Simulation summary

a free-standing (110) film of 8 cation layers cut from polar orthorhombic (Pca21) Hf0.5Zr0.5O2 (polar axis c, Hf and Zr in alternate planes, with 2 H2O taken up on each face per 37 Å² cell) was studied in r2SCAN+rVV10 (remark: not checked against measurements; sensitive to the arrangement of H), where its avg. cation Bader charge, cation layer no. 7 from higher-vacuum-level surface equals 2.67 e and its avg. cation Bader charge, cation layer no. 8 from higher-vacuum-level surface equals 2.67 e.